Crystal & Space group & measured & Method & Result \\
\hline
RbCsBr$_6$ & P2$_1$ & - & r²SCAN with independent particles and HSE06's gap & ε$_∞$ (IPA) 4.07; spread of the absorption onset energy E$_{onset}$ between polarisations 0.21 eV; maximum theoretical power conversion efficiency (PCE) of a solar absorber layer 500 nm thick 4.1 %; α(589 nm) 0.00 per μm \\
Sr$_2$P$_2$Se$_6$ & P2$_1$/c & - & r²SCAN with independent particles and HSE06's gap & ε$_∞$ (IPA) 5.78; Abbe's number 12.4; spread of the absorption onset energy E$_{onset}$ between polarisations 0.13 eV; α(589 nm) 0.00 per μm \\
PdBaS$_2$ & Cmcm & - & r²SCAN+rVV10 with independent particles and HSE06's gap & ε$_∞$ (IPA) 6.86; spread of the absorption onset energy E$_{onset}$ between polarisations 0.24 eV; maximum theoretical power conversion efficiency (PCE) of a solar absorber layer 500 nm thick 17.7 %; α(589 nm) 2.07 per μm \\
AgYCaS$_3$ & R3m & - & an independent-particle absorption spectrum (r²SCAN, shifted to HSE06's gap) & ε$_∞$ (IPA) 5.55; independent-particle birefringence Δn in the long-wavelength limit 0.020; index of refraction n(λ → ∞) at the independent-particle level 2.36; spread of the absorption onset energy E$_{onset}$ between polarisations 0.09 eV; computed offset of the absorption edge above E$_g$ 0.81 eV \\
Mg$_2$SbN$_3$ & C2/m & - & an independent-particle absorption spectrum (r²SCAN, shifted to HSE06's gap) & ε$_∞$ (IPA) 5.38; Abbe's number 25.1; spread of the absorption onset energy E$_{onset}$ between polarisations 0.16 eV; computed offset of the absorption edge above E$_g$ 0.21 eV \\
boron disulfide (BS$_2$) & P2$_1$/c & - & r²SCAN with independent particles and HSE06's gap & ε$_∞$ (IPA) 4.33; Abbe's number 15.2; spread of the absorption onset energy E$_{onset}$ between polarisations 0.53 eV; α(589 nm) 0.00 per μm \\
ZB indium phosphide & - & electronic permittivity = 9.61 (cubic) & r²SCAN+rVV10 with independent particles and G0W0's gap & ε$_∞$ (IPA) 9.08; spread of the absorption onset energy E$_{onset}$ between polarisations 0.00 eV; maximum theoretical power conversion efficiency (PCE) of a solar absorber layer 500 nm thick 30.4 %; α(1064 nm) 0.00 per μm \\
CdK$_2$O$_2$ & Pbcn & - & r²SCAN with independent particles and HSE06's gap & ε$_∞$ (IPA) 3.29; Abbe's number 10.9; spread of the absorption onset energy E$_{onset}$ between polarisations 0.45 eV; maximum theoretical power conversion efficiency (PCE) of a solar absorber layer 500 nm thick 6.4 %; α(589 nm) 0.00 per μm \\